| Compound | Symmetry | Functional | ΔEf [eV per atom] | expt. |
|---|---|---|---|---|
| beta-ErH2 | Fm-3m | DFT (PBE) | -0.7 | formation enthalpy = -49 kcal/mol (298 K) |
| Na₄EuSi₂S₆ | C2/m | DFT (PBE) | -1.2 | - |